{"compound": "thermal ALD of MoSi2 on Si-terminated tetragonal MoSi2(112) from MoH2Cp2, then Si2Cl6, then H2", "system": "doses: 10 Pa for 2 s then 100 Pa for 10 s then 100 Pa for 10 s, with 5 s purges", "method": "a mean-field microkinetic model on optB88-vdW//rev-vdW-DF2 (worse than guessing on published processes)", "remark": "this model missed its lab check; growth from the precursor alone may be false; the model has no sink for the precursor's carbon, so any that stays limits growth; some by-products' volatility is assumed; no growth of MoSi2, with solid SiC favoured; that may be false, as this functional puts deposition too far uphill", "net Mo GPC at 300 °C [atoms/nm²]": 0.00, "net Si GPC at 300 °C [atoms/nm²]": 0.00}